First-principles data

Al₃AsGa₃P₅ (P3m1) by PET-MAD-S 1.6 (machine-learned potential) -> volume 20.8 Å³/atom
AuPd₄Sn (C2) by MS-B86bl -> volume 15.9 Å³/atom
Ca2InGaN2 (P4mm), at 9 GPa by HSE06 hybrid DFT -> volume 15.6 Å³/atom
RbKLi2Se2 (P4mm), +3% biaxial strain in the (110) plane by MACE-MPA-0 (machine-learned potential) -> volume 27.2 Å³/atom
Cd₄Po₂SSe (I-4) by r2SCAN meta-GGA -> volume 32.2 Å³/atom
Nb₂Zn (P4/nmm) by HSE06 hybrid DFT -> volume 17.1 Å³/atom
PbSnTeSe (P21/m) by HISS+SOC -> volume 30.8 Å³/atom
Cu₂O₄ScY (P-3m1) by DFT-LDA -> volume 13.5 Å³/atom